Simulation summary

Formula, Symmetry, Case, Theory, Theoretical smallest direct gap [eV]
Mg2KGaS4, I-42m, on the lattice of Mg2AgGaS4, PBE0, 5.006
RbKAuAs, Ama2, at 1.5 GPa, HSE, 1.644
BaCaAg2Te2F2, P4mm, on the lattice of BaSrAg2Te2F2, HSE, 2.067
MgZnS2, P3m1, at 4 GPa, GGA-PBEsol, 2.602